Computed values

amorphous SiO2 with an OH coverage of 4.1 nm⁻², etch step (*O)3Si(OH) + FNO(g) → (*O)3SiF + OH(NO)(g) (FNO replacing OH), at a site where one Si atom starts bonded to O at 1.59, O at 1.61, O at 1.64, O at 1.65 Å, 1.45 nm² cell; RPBE//r2SCAN+rVV10 (remark: r2SCAN+rVV10 missed its lab check on barriers; a lower path may exist; one patch of a glass that a learned potential made; one site of one small amorphous model; the saddle may be that of another motion; the surface is metastable, as it has a lower form); activation energy from the adsorbed state: 0.97 eV; energy of the transition state relative to the isolated reactants: 0.83 eV; transition-state energy relative to the adsorbed products: 1.16 eV; maximum energy climb along the path through desorption, from any state to a later one: 1.04 eV
amorphous oxide with a metal composition of In:Ga:Zn = 1:3:2, In atom (neighbours O at 2.06, 2.08, 2.12, 2.14 and 2.32 Å; nearest metal In at 3.24 Å; 4.77 Å from the defect) at an O vacancy (charge +1; the missing O was bonded to 2 Ga and 1 Zn; nearest metals Ga at 1.7 Å, Ga at 1.7 Å, Zn at 2.6 Å, Ga at 3.3 Å and Zn at 3.5 Å); HSE06 on r2SCAN geometries (remark: not checked against measurements; a learned potential made the glass; this method's Ga and In couplings were 30 to 70% too small in two measured radicals; the isotropic part lacks core polarization; this form is never the stable one in HSE06); isotropic hyperfine interaction with the indium-115 nucleus: 67.0 MHz; principal value of A(¹¹⁵In) with the smallest magnitude: 63.9 MHz; principal hyperfine parameter Aii of ¹¹⁵In (second largest in magnitude): 64.1 MHz; strongest principal hyperfine coupling to the indium-115 nucleus: 73.0 MHz
amorphous TiO2 with 4.1 OH/nm², TiCl4 adsorbed on a full inhibitor layer of aniline (bound by aniline + OH* → C6H6N* + H2O; 2.7 per nm²), less one molecule per cell,, 1.46 nm² cell; HSE06-D3(BJ)//r2SCAN+rVV10 (remark: not checked against measurements; one patch of a glass that a learned potential made); E_ads of the molecule (negative = bound): -2.31 eV
rhombohedral molybdenum disulfide, aluminum on the molybdenum site; hybrid DFT (HSE06); shortest Al–S separation, defect charge 0: 2.39 Å; Δr(Al) from the lattice site, q = 0: 0.01 Å; shortest Al–S separation, defect charge -1: 2.38 Å; Δr(Al) from the lattice site, q = -1: 0.01 Å; shortest Al–S separation, defect charge -2: 2.35 Å; Δr(Al) from the lattice site, q = -2: 0.02 Å
cubic Rh (rhodium) in Fm-3m, under a constant hydrostatic pressure of 8 GPa, in shear on (111) along [11-2], other stresses relaxed, stress and strain counted from the hydrostatic state; DFT (r2SCAN); separation of the neighboring rhodium atoms pulled apart most when sheared to 14% strain: 2.861 Å; separation of the neighboring rhodium atoms pulled apart most when sheared to 17.5% strain: 2.922 Å
interstitially incorporated Li in amorphous Al2O3, charge +1, Fermi level at mid-gap, mean over cells' lowest sites; r2SCAN+rVV10 on r2SCAN geometries (remark: not checked against measurements; a learned potential made the glass); incorporation energy with respect to bulk Li: -2.22 eV; solution energy relative to a free Li atom: -3.84 eV
product complex for the gas-phase ligand-exchange reaction HfF4 + SiH2Cl2 → HfHF3 + SiHCl2F, singlet; r2SCAN-D4//ωB97X-D3(BJ) (remark: not checked against measurements); enthalpy change from the free reactants at 298 K: 47.4 kJ/mol
monoclinic HfO2 in P21/c, Co on Hf's site, charge +2, spin 3/2, about C1 symmetry, nucleus: Hf with 7 O at 2.02 to 2.30 Å, 3.85 Å from the atom with the most spin; hybrid DFT (HSE06) (remark: hardly checked against measurements for such a metal; a lower, rearranged state exists; the ground state is unsure; the isotropic part lacks core polarization); ¹⁷⁷Hf isotropic hyperfine parameter a_iso: -9.18 MHz; axial hyperfine constant b of hafnium-177 with A∥ = a + 2b: -0.34 MHz
Ga(OH)2(H2O)–AsH2 + H2O (aqueous Ga–As cleavage, GaAs cluster model), no further explicit waters, etchant at 1 mol/L, hydrolysis; r2SCAN-D4/SMD//B3LYP-D4 (remark: this method missed its lab check; no saddle was found, so a constrained structure stands in for it; includes the metal's uptake of water; the metal may hold too few waters); Gibbs energy of the Ga–As cleavage transition state (TS2) at 25 °C measured from the reactants at infinite separation: 76.4 kJ/mol
amorphous InGaO_x (In/Ga = 2/1), O atom (neighbours Ga at 1.86 Å (which has 4 O), In at 2.22 Å (5 O), In at 2.24 Å (6 O); 2.43 Å from the defect) at an O vacancy (charge +1; the missing O was bonded to 2 In and 2 Ga; nearest metals In at 1.8 Å, Ga at 2.0 Å, In at 2.3 Å, Ga at 2.8 Å and Ga at 3.4 Å); LAK on r2SCAN geometries (remark: not checked against measurements; a learned potential made the glass; it may ionize in a larger cell; this form is never the stable one in HSE06); contact hyperfine parameter for O-17: -85.0 MHz; principal ¹⁷O HFCC (smallest in magnitude): -74.0 MHz; intermediate-magnitude principal value of the ¹⁷O hyperfine tensor: -74.0 MHz; largest-magnitude principal component of the oxygen-17 hyperfine interaction: -106 MHz
the reaction CH3Cl* → CH3* + Cl* on Ni/Si-terminated NiSi(010) (axes b < a < c); rev-vdW-DF2 (remark: not checked against measurements); ΔE_rxn (species adsorbed separately): -2.03 eV
Si(100)-(2×1):H with one H per dimer atom, reaction Si-H* + HfI4 → Si-HfI3* + HI, 1.18 nm² cell, gas at 10 Pa; transition-state theory on ωB97M-V//r2SCAN+rVV10 (remark: r2SCAN+rVV10 missed its lab check on sticking probabilities; with estimated vibrations); log10 of the net rate per site in s⁻¹ at 150 °C, ignoring competing reactions: -15.3; log10 of the net rate per site in s⁻¹ at 250 °C, ignoring competing reactions: -12.7; log10 of the net rate per site in s⁻¹ at 350 °C, ignoring competing reactions: -10.9; log10 of the net rate per site in s⁻¹ at 450 °C, ignoring competing reactions: -9.6
[Ti(H2O)7]⁴⁺ ion in water, capped trigonal prismatic, singlet; B3LYP-D4/C-PCM with no outer waters; shortest Ti–OH2 bond length: 1.991 Å; longest Ti–OH2 bond length: 2.070 Å
amorphous oxide with a metal composition of In:Ga:Zn = 2:3:1, O atom (bonded to 1 In and 2 Ga; 2.55 Å from the defect) at interstitial H (charge +1; as a hydroxyl; nearest metals Ga at 2.6 Å, Zn at 2.6 Å, Ga at 2.6 Å, Ga at 2.9 Å and Ga at 3.3 Å); HSE06 on r2SCAN geometries (remark: such values missed their lab check; a learned potential made the glass); ¹⁷O quadrupole coupling C_Q (eQV_zz/h): 6.33 MHz
monoclinic InGaZnO4 (IGZO) in P2/m, complex of the oxygen self-interstitial and an interstitial hydrogen atom, with its cations ordered, net spin 0 μB at charge +1 and 1 μB at charge 0, in a metastable form at charge +1; DFT (r2SCAN) (remark: one charge is never the lowest (negative U)); ΔQ in the one-dimensional configuration coordinate diagram (+1/0): 10.28 amu^½ Å; ΔR_max between charge states +1 and 0: 1.44 Å
gas-phase dissociative ionization e⁻ + AlCl2(OtBu) → AlCl2 + OtBu⁺ (rearranged) + 2 e⁻; ωB97M-V//ωB97X-D3(BJ) (remark: not checked against measurements); 0 K thermochemical threshold energy: 10.82 eV
Pd3B in Pnma, r2SCAN structure, axes c < a < b; PBEsol + Boltzmann transport with a constant relaxation time (remark: the same calculation in r2SCAN missed its lab check on Hall coefficients for a constant mean free path); ordinary RH at 295 K (H ∥ a, low-field limit, negative if electron-like): 0.857 ×10⁻¹⁰ m³/C; 295 K ordinary Hall coeff. (low field, B along b, − for electrons, + for holes): 0.739 ×10⁻¹⁰ m³/C; ordinary Hall resistivity per unit field ρH/B at 295 K for weak B along c (negative for electron-like conduction): -4.68 ×10⁻¹⁰ m³/C; direction-averaged initial slope dρ_H/dB of the ordinary Hall resistivity at 295 K (negative if electron-like): -1.03 ×10⁻¹⁰ m³/C
hexagonal HgMg3 in P63/mmc, r2SCAN structure; r2SCAN + Boltzmann transport with a constant mean free path (remark: not checked against measurements); orbital magnetoresistance with the field perpendicular to the current (three-axis average, field × mean free path = 100 T nm): 1.7 %; orbital magnetoresistance with the field perpendicular to the current (three-axis average, field × mean free path = 1000 T nm): 55 %; orbital contribution to the longitudinal magnetoresistance at Bλ = 100 T nm, averaged over x, y and z: 0.51 %; orbital contribution to the longitudinal magnetoresistance at Bλ = 1000 T nm, averaged over x, y and z: 11 %
IrBr3 + Br⁺ dissociation channel of isolated IrBr4⁺; ωB97M-V//ωB97X-D3(BJ) (remark: not checked against measurements); fragmentation energy at 0 K: 4.48 eV
reaction Ti(N(CH3)2)4(g) + 2 SiH3N(CH3)2(g) → TiSi2(s) + 6 CH3NCH2(g) + 6 H2(g); CCSD(T) with measured sublimation enthalpies and rev-vdW-DF2's formation energy of the solid; heat of reaction at 298 K (ΔH): 6.44 eV
cubic Cu2O (cuprous oxide) in Pn-3m, platinum on the copper site; DFT (r2SCAN) (remark: the spin is unsure); N_unpaired (q = +1): 0.0; N_unpaired (q = 0): 1; N_unpaired (q = -1): 0.0; Pt local moment for q = 0 (PAW sphere): 0.23 μ_B
tetragonal germanium dioxide, missing oxygen atom, charge +1, spin 1/2, about C2v symmetry, nucleus: Ge with 5 O at 1.78 to 1.85 Å, 3.7 Å from the atom with the most spin; r2SCAN on HSE06 geometries (remark: this charge is never the stable one); CQ(⁷³Ge): -21.8 MHz; site spin magnetisation (Voronoi-cell integration): 0.056 electrons
gaseous SiMe2(SiMe3), name: dimethyl(trimethylsilyl)silicon; ωB97X-D3(BJ); net atomic charge on the central Si from Hirshfeld population analysis: 0.16 e; q_Hirshfeld per Me ligand: -0.09 e; Hirshfeld charge on the trimethylsilyl ligand: 0.01 e; Hirshfeld spin population on the central Si atom: 0.73; Hirshfeld fragment spin population per methyl ligand: 0.07; Hirshfeld spin population on the trimethylsilyl ligand: 0.12
isolated neutral Co–Br atom pair, lowest electronic state found, head-on collision, by centre-of-mass energy; scalar-relativistic ωB97M-V (remark: not checked against measurements); turning-point distance for a collision energy of 1000 eV: 0.570 Å; turning-point distance for a collision energy of 3000 eV: 0.3961 Å
bare Co(0001), reaction HfCl4 → HfCl3* + Cl* at a full inhibitor layer of acetylacetone (enol) (bound by Hacac → C5H7O2* + ½ H2; 2.7 per nm²), 1.47 nm² cell; rev-vdW-DF2//r2SCAN+rVV10 (remark: not checked against measurements; the inhibitors move aside, over an unknown barrier); reaction energy from the separated reactants to the adsorbed products: -0.70 eV
amorphous oxide with a metal composition of In:Ga:Zn = 3:1:1, In atom (bonded to 6 O; 3.80 Å from the defect) at interstitial H (charge -1; as a hydroxyl; nearest metals In at 2.7 Å, In at 2.8 Å, In at 2.9 Å, Ga at 2.9 Å and Zn at 3.1 Å); LAK on r2SCAN geometries (remark: such values missed their lab check, which had only other elements; a learned potential made the glass; it may ionize in a larger cell; metals trap two of the electrons, and in HSE06 such forms are almost never as stable as charge +1; includes a lasting rearrangement of the glass); QCC C_Q for In-115: 212 MHz
Σ5 (310)[001] symmetric tilt grain boundary in bcc Nb; DFT (r2SCAN); maximum interstitial hole radius (hole center to nearest nucleus): 2.06 Å
aqueous oxidation of the Si-Ge bond of SiH-Ge at a corner of a ten-atom cage cut from silicon and capped with H, as on a (111) face, with Si elsewhere (a cluster model of SiGe) by H2O2, 3 further explicit waters, etchant at 1 mol/L, an alternative to the lowest path found, one-step oxidation; LC-ωPBE-D3(BJ)/SMD//B3LYP-D4 (remark: this method missed its lab check; ωB97M-V's barriers for Ge and SiGe are far above those from measured etch rates); overall free-energy barrier ΔG‡ (25 °C, largest climb from the reactants or any earlier minimum): 162.7 kJ/mol
GaN in P63mc, wurtzite structure, in tension along [10-11], other stresses relaxed; DFT (r2SCAN); strain perpendicular to both the pulling direction and [-12-10] at 15% axial extension: -5.0 %; strain perpendicular to both the pulling direction and [-12-10] at 17.5% axial extension: -5.9 %; strain perpendicular to both the pulling direction and [-12-10] at 18.8% axial extension: -6.3 %
bare (110) face of NiAl, Si atom (bonded to H and N, and to 2 Ni of the surface) of intact adsorbed SiH3(NiPr2), coverage 1.08 per nm²; r2SCAN+rVV10 (remark: partly dissociated, with a bond stretched by over 18%); length of the Si–H bond: 1.50 Å; length of the Si–N bond: 1.75 Å; shortest adsorbate–surface Si–Ni distance: 2.28 Å; max. Si-Ni bond length (adsorbate-substrate): 2.32 Å; vertical distance above the highest heavy atom of the adsorbate-free surface: 1.9 Å
interstitial H near the Si3N4/Al0.25Ga0.75N interfaces on both polar faces, 1.2 Å into the Al0.25Ga0.75N from interface 1, the metal face, (0001), of Al0.25Ga0.75N against Si3N4, bonded to 1 N at charge +1, bonded to 2 Al + 1 Ga at charge -1; TASK (remark: one site in one model; the H stays a proton, with its electrons on the stack's own atoms; its depth differs with its charge; the same calculation in HSE06 missed its lab check); effective correlation energy U_eff at charge state 0: -1.77 eV
O-site N near the a-Al2O3/a-InGaZn4O7 interface, 6.4 Å into the amorphous InGaZn4O7 from interface 1; HISS (remark: one site in one model; a metastable level in HSE06; the same calculation in HSE06 missed its lab check); ε(0/-1) − E_VBM, a-InGaZn4O7: 1.41 eV